formula	space group	method	result
CsAgHfCl$_{6}$	P$\bar{3}$1c	r2SCAN+rVV10	principal EFG component V$_{zz}$ at the Cs site -5.29 ×10²¹ V/m²; cesium electric field gradient (EFG) asymmetry parameter 0.00; Cs quadrupolar coupling magnitude 0.439 MHz; highest zero-field quadrupole resonance frequency of the Cs nuclei 0.094 MHz; principal EFG component V$_{zz}$ at the Ag site 1.69 ×10²¹ V/m²; silver electric field gradient (EFG) asymmetry parameter 0.00
vacancy-ordered double perovskite Cs$_{2}$HfBr$_{6}$	-	r2SCAN + spin-orbit coupling	bandgap (r2SCAN, SOC included) 3.47 eV
RhP	Pnma	r2SCAN	interband ε$_{2}$ averaged over 800–2500 nm 21
ZnCrTeO6	P-31c	r2SCAN shifted to the HSE06 gap	theoretical blueshift of the absorption onset from the bandgap 0.07 eV; lowest photon energy with direct absorption coefficient α$_{dir}$ ≥ 10 μm⁻¹ 2.44 eV; 589 nm absorption coefficient due to k-conserving transitions 0.00 per μm; ideal solar cell efficiency η (thickness L = 0.5 μm, direct absorption) 15.6 %
CoRu$_{2}$Ir$_{9}$	P4/mmm	r2SCAN	distance between the nearest ruthenium and iridium atoms 2.67 Å; distance between the nearest cobalt and iridium atoms 2.69 Å; shortest Ir–Ir bond length 2.69 Å
Cu$_{7}$Ag	Fmmm	r2SCAN	CIE L* 85; a* 1; colour coordinate b* 9; C* 9
YIr2PdB	P4/mmm	r2SCAN	4d orbital population per Y atom (occupied states) 2.0; occupied Y 4d band center relative to the Fermi level -3.26 eV; 5d orbital population per Ir atom (occupied states) 8.0; occupied Ir 5d band center relative to the Fermi level -2.96 eV; 4d orbital population per Pd atom (occupied states) 9.2; occupied Pd 4d band center relative to the Fermi level -3.71 eV
SrAg$_{2}$TiS$_{4}$	I222	r2SCAN	energy above the convex hull 17 meV per atom; cohesive energy 4.21 eV/atom; density ρ 4.35 g/cm^3